r²SCAN+rVV10 gives PbTiGe4O12 (P-31m, no. 162) a mean atomic volume of 10 Å³ per atom.